Simulation summary

* bare W(110) surface, reaction MoCl5 → MoCl4* + Cl* at a full inhibitor layer of (dimethylamino)dimethyl(octyl)silane (bound by SiMe2(nOct)(NMe2) → SiC11H26N* + CH3*; 1.3 per nm²), less one molecule per cell,, 1.48 nm² supercell: r2SCAN+rVV10 (remark: not checked against measurements; other bonds change too; the inhibitors move aside, over an unknown barrier) reaction energy (from the separated reactants to the adsorbed products) -7.02 eV
* bimolecular surface reaction of N(CH3)2 and H2O adsorbates to HN(CH3)2 and OH adsorbates on the (110) face of molybdenum: RPBE//rev-vdW-DF2 (remark: not checked against measurements) reaction energy (each species adsorbed separately) -0.69 eV
* otherwise clean, 2×1-reconstructed (001) face of silicon with rebonded steps of type SB, reaction Cl* + H* → HCl(g) (recombinative desorption) at two neighbouring rebonded atoms at a step's foot (Si-Cl and Si-H), 4.73 nm² surface cell: RPBE//r2SCAN+rVV10 (remark: not checked against measurements; a structure isn't fully relaxed; other bonds change too; the steps were kept buckled, though a level form with spins is lower in some methods) reaction energy (to the separated products) 2.52 eV
* bare Ru(0001), reaction HfI4 → HfI3* + I* at a full inhibitor layer of trimethoxy(propyl)silane (bound by Si(nPr)(OMe)3 → SiC6H15O3* + ½ H2; 1.9 per nm²), 1.57 nm² cell: rev-vdW-DF2//r2SCAN+rVV10 (remark: not checked against measurements; other bonds change too; the inhibitors move aside, over an unknown barrier) reaction energy (from the separated reactants to the adsorbed products) -2.84 eV
* the reaction Rh(CH3CH(CH2)CH3)(CO)2* + H* → Rh(CO)2* + CH3CH(CH3)CH3* on Al/Rh-terminated RhAl(110): r2SCAN+rVV10//rev-vdW-DF2 (remark: this method puts whole depositions too far uphill) reaction energy (each species adsorbed separately) -0.61 eV
* reaction IrO(MeCp)* → Ir(MeCp)* + O* on Ir(211): optB88-vdW//rev-vdW-DF2 (remark: this method puts whole depositions too far uphill) reaction energy (each species adsorbed separately) -0.96 eV
* the reaction CH2C* → CHC* + H* on Rh(111) precovered with 6.0 CO per nm², 1.01 nm² cell: r2SCAN+rVV10//rev-vdW-DF2 (remark: not checked against measurements; the slab's lower magnetic state isn't used) reaction energy (each species adsorbed separately) 0.51 eV
* amorphous Al2O3 with 7.2×10¹⁴ OH/cm², reaction [C4H10O3Si]H* + MoO2Cl2 → [C4H10O3Si]MoO2Cl* + HCl at a full inhibitor layer of butyltrihydroxysilane (bound by Si(nBu)(OH)3 + OH* → SiC4H11O3* + H2O; 3.6 per nm²), less one molecule per cell,, 1.11 nm² supercell: ωB97M-V//r2SCAN+rVV10 (remark: not checked against measurements; one patch of a glass that a learned potential made; the reference layer relaxed to a lower form; the slab has a lower form) reaction energy (from the separated reactants to the adsorbed products) -0.42 eV
* the reaction acac* → CH3C(O)CHC(CH2)O* + H* on Ni/Si-terminated NiSi(111), acac: acetylacetonate: optB88-vdW//rev-vdW-DF2 (remark: not checked against measurements) reaction energy (each species adsorbed separately) -0.24 eV
* methylated amorphous SiO2 (a model of SiOCH), with 2.8 Si-CH3 and 1.4 OH per nm², reaction O-H* + HfI4 → O-HfI3* + HI, 1.45 nm² cell: rev-vdW-DF2//r2SCAN+rVV10 (remark: not checked against measurements; one patch of a glass that a learned potential made; the slab may have a lower form) reaction energy (from the separated reactants to the adsorbed products) -0.71 eV, reaction energy (from the separated reactants to the separated products) -0.37 eV, reaction energy (from the separated reactants to the separated products, with the surface annealed) -0.54 eV, desorption energy of the gaseous product 0.34 eV
* decomposition of chemisorbed or physisorbed Ti(NH2)Cl3 to surface-bound Ti(NH2)Cl2 and Cl on N/Ti-terminated TiN(100): optB88-vdW//rev-vdW-DF2 (remark: this method puts whole depositions too far uphill) reaction energy (each species adsorbed separately) 1.03 eV
* the reaction SiI3N(CH3)2* → SiI2N(CH3)2* + I* on Si-terminated C49-TiSi2(021) (axes a < c < b): optB88-vdW//rev-vdW-DF2 (remark: not checked against measurements) reaction energy (each species adsorbed separately) -1.47 eV